clean (111) surface of iridium, surface Ir atom (bonded to 9 Ir, and to Cl and Zr of the adsorbate; 0.1 Å above the adsorbate-free surface's top heavy atom) beside intact adsorbed ZrCl4, adsorbed at a surface density of 0.98 × 10¹⁴ per cm²
functional: RPBE ΔSCF on r2SCAN+rVV10 geometries
remark: its lab check passed, but had no case like this
Fermi-referenced Ir 4f7/2 XPS binding energy calibrated to a single measured peak: 60.52 eV
Ir 4f7/2 binding energy shift relative to the substrate peak: -0.29 eV